intermetallic MgPt₅Bi [P4/mmm, #123] by r2SCAN => colour CIELAB (L*) 85, colour CIELAB (a*) 0.00, colour CIELAB (b*) 0.00, colour CIELAB (C*) 1
intermetallic Cu₃Al [P6₃/mmc, #194] by r2SCAN => colour CIELAB (L*) 85, colour CIELAB (a*) 5, colour CIELAB (b*) 27, colour CIELAB (C*) 27
yttrium zirconium nickel phosphide YZrNi₂P₂ [P6₃/mmc, #194] by r2SCAN => colour CIELAB (L*) 68, colour CIELAB (a*) 5, colour CIELAB (b*) -4, colour CIELAB (C*) 6
intermetallic Ir₅Ga₃ [Cmmm, #65] by r2SCAN => colour CIELAB (L*) 78, colour CIELAB (a*) 0.00, colour CIELAB (b*) 1, colour CIELAB (C*) 1
intermetallic TaRhIrGa [I4̄m2, #119] by r2SCAN => colour CIELAB (L*) 77, colour CIELAB (a*) 0.00, colour CIELAB (b*) -2, colour CIELAB (C*) 2
ErFe2Ge2 [I4/mmm] by r2SCAN => colour CIELAB (L*) 74, colour CIELAB (a*) 3, colour CIELAB (b*) 6, colour CIELAB (C*) 7
sodium copper manganese sulfide NaCu₃MnS₄ [P4̄3m, #215] by r2SCAN => colour CIELAB (L*) 49, colour CIELAB (a*) -3, colour CIELAB (b*) -14, colour CIELAB (C*) 15
titanium tantalum carbide Ti₂TaC₃ [Pnma, #62] by r2SCAN => colour CIELAB (L*) 68, colour CIELAB (a*) -2, colour CIELAB (b*) -6, colour CIELAB (C*) 6